Calculated properties

WC run on BaSI (010) surface (space group C2/m), 9.5 Å film finished: electron affinity χ = 2.69 eV